According to r²SCAN, NaBH4 [P42/nmc] has a K0 of 23 GPa. As measured, it has a bulk modulus of 22.2 GPa (tetragonal). According to r²SCAN+rVV10, RhAsO4 [I41md] has a calculated E_gap of 0.2 eV. According to GGA-PBE, Nd4O5Te [I-4] has a ΔEf of -3.0 eV per atom. At the GGA-PBE level, TmPt3B [I4mm] shows a G-modulus of 48.4 GPa and a Young's modulus E of 133 GPa. At the r²SCAN level, NaTbO2 [C2] shows a volume of 14 Å^3/atom. At the r²SCAN+rVV10 level, UO3 [P-1] shows a ΔEf of -3.2 eV per atom. In the lab, it shows a formation enthalpy of -291 kcal/mol (ε, triclinic, 298 K). According to r²SCAN, Pt2RhSi [C2/m] has a theoretical density of 15.13 g/cm^3, an energy above the convex hull of competing phases of 24 meV per atom, a cohesive energy per atom of 5.92 eV per atom and a Fermi-level density of states of 0.74 per eV per atom. According to r²SCAN, K3TaSe6 [P1] (non-spin-polarized) has a ΔEf of -1.0 eV per atom.